First-principles data

Task: estimate the r2SCAN+rVV10 result for polar orthorhombic (Pca21) ZrO2 with Sr on 6.25% of the cation sites and Nb on 12.5% of the cation sites (stress-free, one quasi-random Zr26Nb4Sr2O64 cell, single domain, axis 1 the long one and 3 along the polarization as counted from fluorite) (remark: not checked against measurements).
Answer: stiffness matrix element C44 75 GPa, stiffness matrix element C55 69 GPa and stiffness matrix element C66 101 GPa